Simulation summary

low-density amorphous InGaZnO4 (5.53 g/cm³), O atom (bonded to 2 Ga and 1 Zn; 2.65 Å from the defect) at an O vacancy (charge 0; the missing O was bonded to 2 In and 1 Ga; nearest metals Ga at 1.2 Å, In at 1.8 Å, In at 2.6 Å, Ga at 3.3 Å and Zn at 3.6 Å) by r2SCAN meta-GGA (remark: such values missed their lab check; a learned potential made the glass) -> electric quadrupole coupling constant C_Q of the O-17 nucleus 5.11 MHz, EFG asymmetry parameter η 0.59